Calculated properties

Q: What does PBEsol on HSE06 geometries give for a defect pair of a Mg substitutional on Si and a C self-interstitial in 4H-SiC (P6₃mc) (4H polytype, charge -1, spin 1/2, on the quasi-cubic site of Si, about Cs symmetry, nucleus: Si with 4 C at 1.78 to 1.87 Å, 1.78 Å from the atom with the most spin, mean of 2 alike) (remark: the isotropic part lacks core polarization)?
A: The isotropic ²⁹Si hyperfine coupling a is -84.5 MHz and the axial ²⁹Si hyperfine coupling b (A∥ = a + 2b) is -9.99 MHz.